Ca2Au [Cmce, No. 64], +1% uniaxial strain along [100]
functional: r2SCAN
a: 4.480 Å
lattice constant b: 7.030 Å
c-axis lattice parameter: 12.95 Å
density: 4.512 g cm⁻³
mean nearest-neighbour distance: 2.921 Å
distance from calcium to the closest atom in its first coordination shell: 2.921 Å

SrPt2As2 [I4/mmm, No. 139]
functional: PBEsol
frequency of the lowest Γ-point optical mode (negative values denote imaginary frequencies): 81.50 cm^-1
phonon-limited basal-plane resistivity at 300 K: 21.09 micro-ohm cm
c-axis resistivity due to electron-phonon scattering at 300 K: 42.75 micro-ohm cm
electron-phonon coupling strength λ: 0.518
electron mean free path at 300 K: 6.745 nm